Calculations on the gas-phase reaction Sn(dmamp)2 → Sn(dmamp) + dmamp (dmamp: 1-dimethylamino-2-methyl-2-propoxo) with PBE0-D3(BJ) (remark: not checked against measurements) yield a bond dissociation enthalpy, ΔH_298 of 359.8 kJ mol⁻¹ and a reaction entropy change at 298 K, 1 bar of 229 J/(mol K).

With r2SCAN-D4//PBE0-D3(BJ), we obtain for the gas-phase reaction Mg(Me-amd)2 + H2O → Mg(OH)(Me-amd) + HMe-amd (Me-amd: N,N'-dimethylacetamidinato) (remark: not checked against measurements) a ΔH_298K for the reaction of 51.1 kJ mol⁻¹.

With rev-vdW-DF2 with HSE06 band edges, we obtain for W on In's site in bixbyite In2O3 (Ia-3) (on the 24d site with 6 O neighbours at a mean 2.19 Å, with the pure elements as reservoirs) (remark: a lower state may be missing; not checked against measurements) a formation energy (E_F = E_g/2) of -4.19 eV and a q minimizing the formation energy E_f(q) at E_F = E_g/2 above the VBM of 3 e.

With ωB97M-V//ωB97X-D3(BJ), we obtain for gaseous Mo(MeCp) (name: (methylcyclopentadienyl)molybdenum) (remark: not checked against measurements) a vertical electron affinity EA_v of 0.75 eV, an EA (adiabatic) of 0.94 eV and a first VDE of the corresponding monoanion of 0.98 eV.